First-principles data

Crystal, Symmetry, Theory, Formation enthalpy [eV per atom]
MgAl₂SiN₄, "Pc, #7", r²SCAN, -1.47
TaWGe, "Ima2, #46", r²SCAN, 0.01